First-principles data

compound  case  theory  remark  result
rutile-type TiO₂ with 2 Al and 1 Mo substituted on the Ti sublattice per 8-formula-unit cell  lowest arrangement found, stress-free, space group Imm2, the ideal rutile cell's axes a ≤ b  r2SCAN+rVV10  not checked against measurements; another form of the cell is lower in this method; functionals give different space groups; undoped rutile TiO2 comes out much too soft; includes local shifts around the defects  average polar displacement of Ti along a 0.026 Å; polar displacement parallel to b averaged over titanium sites 0.026 Å
anatase TiO2 with 1 Lu for Ti and 1 F for O in 16 formula units  lowest arrangement found, stress-free, space group Pm, the ideal anatase cell's axes a ≤ b  r2SCAN+rVV10  not checked against measurements; functionals disagree on whether it's polar; includes local shifts around the defects  average polar displacement of Ti along a 0.000 Å; polar displacement parallel to b averaged over titanium sites 0.003 Å; mean polar off-centring of titanium along the c axis 0.017 Å
8-formula-unit SrTiO₃ perovskite supercell with 1 Pb substituted for Sr  stress-free, space group R3, pseudocubic axes a ≤ b ≤ c  LDA  not checked against measurements; omits the quantum motion that keeps real SrTiO3 non-polar; includes local shifts around the defects  average polar displacement of Ti along a 0.039 Å; polar displacement parallel to b averaged over titanium sites 0.039 Å; mean polar off-centring of titanium along the c axis 0.039 Å
anatase TiO₂:Y,Sb (1 Y and 1 Sb at Ti sites, 16-formula-unit cell)  lowest arrangement found, stress-free, space group C2, the ideal anatase cell's axes a ≤ b  PBEsol  not checked against measurements; includes local shifts around the defects  average polar displacement of Ti along a 0.008 Å; polar displacement parallel to b averaged over titanium sites 0.008 Å; mean polar off-centring of titanium along the c axis 0.000 Å